Computed values

According to transition-state theory on ωB97M-V//r2SCAN+rVV10, the reaction Mo(CO)6 → MoC6O6* (in which the surface's Si-N bond parts) on amorphous Si3N4 with 4.3 F and 4.3 NH per nm² (1.16 nm² cell, gas at 10 Pa) (remark: r2SCAN+rVV10 missed its lab check on sticking probabilities; its edge-sharing tetrahedra may be unusually reactive; one patch of a glass that a learned potential made; the slab has a lower form; with estimated vibrations) has a log10 k_fwd (k_fwd in s⁻¹, adsorbed reactant) at 250 °C of -8.9. At the transition-state theory on rev-vdW-DF2//r2SCAN+rVV10 level, the reaction [CH3O3S]* + Ru(EtCp)2 → EtCp* + [CH3O3S]Ru(EtCp) (Ru(EtCp)2 = bis(ethylcyclopentadienyl)ruthenium) at a full inhibitor layer of methanesulfonic acid (bound by MeSO3H + OH* → CH3SO3* + H2O; 3.4 per nm²) on amorphous SiO₂ surface with an OH density of 4.1 nm⁻² (1.45 nm² surface unit cell, gas-phase pressure of 10 Pa) (remark: not checked against measurements; from a constrained structure, not a true saddle; one patch of a glass that a learned potential made; the constraint may raise the top; the slab has a lower form; with estimated vibrations) shows a log10 k_fwd (k_fwd in s⁻¹, adsorbed reactant) at 250 °C of -24.4.